DFT results

PET-OMAD-S (machine-learned potential) run on Ag8BC3 (Pm-3m) finished: G_H = 35.68 GPa, Hill Young's modulus E_H = 98.45 GPa, highest Gamma-point phonon wavenumber of the calculated cell = 339.5 1/cm, ν_H = 0.380, polycrystalline longitudinal elastic wave velocity v_l = 4.522 km s⁻¹, transverse sound velocity v_t of the polycrystalline aggregate = 1.992 km s⁻¹
DFT (r2SCAN) run on TaIrAl (P-62m) finished: heat of formation = -0.72 eV per atom
GW (G₀W₀@HSE06) run on Sr4HfGe3O12 (P-1), on the lattice of Ca4HfGe3O12 finished: calculated E_gap = 5.84 eV
DFT (PBEsol) run on LiTaIrGa (F-43m) finished: heat of formation = -0.58 eV per atom
DFT (PBEsol) run on W3Mo5 (Im-3m) finished: heat of formation = -0.01 eV per atom
AM05 run on BaSr2La4O9 (R3) (remark: doubtful: it includes the strain energy of another functional's geometry) finished: heat of formation = -3.02 eV per atom
DFT (PBEsol) run on La2Rh4NiPdB2 (I4/mmm), uniaxial strain ε = +1.5% along [001] finished: density of states within about 0.2 eV of the Fermi energy = 0.178 states/eV per atom, strain energy E_s = 2.363 meV/atom, σ_uniaxial (tensile > 0) = 3.309 GPa
DFT (PBEsol) run on ZrScRh10 (C2/m), uniaxial strain ε = -0.75% along [100] finished: volume = 14.3 A^3/atom